Calculated properties

According to r2SCAN+rVV10, C11H6Li2N6O (Ima2) has a hull distance of 317 meV per atom, an atomization energy per atom of 5.21 eV atom⁻¹ and a ρ of 1.27 g/cm3.
According to r²SCAN, MnCa7N6 (Pbcn) has an electric field gradient (EFG) V_zz at manganese nuclei of -2.04 ×10²¹ V/m², a Mn quadrupolar asymmetry parameter η_Q of 0.13, a magnitude of e²qQ/h at the Mn site of 16.3 MHz and a position of the highest-frequency peak in the manganese NQR spectrum of 4.87 MHz.
According to r²SCAN, ZnRhNiLa (R3m) has an imaginary dielectric function ε_2 (interband only) at 0.5 eV of 41, an imaginary dielectric function ε_2 (interband only) at 0.75 eV of 42, an imaginary dielectric function ε_2 (interband only) at 1 eV of 28, an imaginary dielectric function ε_2 (interband only) at 1.25 eV of 18, an imaginary dielectric function ε_2 (interband only) at 1.5 eV of 19 and an imaginary dielectric function ε_2 (interband only) at 2 eV of 19.
At the r²SCAN level, InAu2AgMg2Y3 (Amm2) shows a G-modulus of 31.5 GPa, a Young's modulus E of 83.1 GPa, a Poisson's ratio of 0.32, a ρ of 7.53 g/cm3, a bulk modulus under hydrostatic loading of 77.2 GPa and a universal elastic anisotropy index of 1.0.